First-principles data

[LAK] anatase (titania): theoretical smallest direct gap = 2.978 eV; vs observed: smallest direct gap 3.5 eV (anatase)
[r²SCANh] orthorhombic Ca2CdPBi (Cmc21), [100] axis strained by -2.25%, remaining dimensions unchanged: theoretical smallest direct gap = 0.888 eV
[PBEsol+U] hexagonal K2ThF6 (P-62m): theoretical smallest direct gap = 6.710 eV
[HSE06] trigonal Ga2Al4As5P (P3m1): theoretical smallest direct gap = 1.944 eV, median energy of the optical transitions = 5.215 eV
[HSE06] Cd2STe (Pmc21): theoretical smallest direct gap = 1.501 eV
[HISS] KRb3Li4Te4 (I4mm), -0.5% biaxial strain in the (001) plane: theoretical smallest direct gap = 3.472 eV
[LDA] Fe4Si3Ge3 (C222) (remark: doubtful: the gap is so narrow that the bands may be crossed or inverted): theoretical smallest direct gap = 0.139 eV
[TM] monoclinic Hg2Zn3Se3Te2 (Cm): theoretical smallest direct gap = 0.185 eV